DFT results

According to HSE06 hybrid DFT, a vacant Ti site in rutile TiO$_2$ (charge -1, spin 1/2, about C1 symmetry, nucleus: Ti with 6 O at 1.80 to 2.24 Å, 2.24 Å from the atom with the most spin) (remark: this charge is never the stable one; the state is in doubt) has an isotropic HFCC of titanium-47 of 0.48 MHz, a dipolar hyperfine constant T for ⁴⁷Ti (A∥ = a$_{iso}$ + 2T) of -0.45 MHz, a ⁴⁷Ti QCC of -39.6 MHz, an EFG asymmetry parameter η of 0.69, a net spin within the atom's Voronoi cell of 0.000 electrons and a N$_d$↑ − N$_d$↓ in the atom's PAW sphere of -0.001 electrons.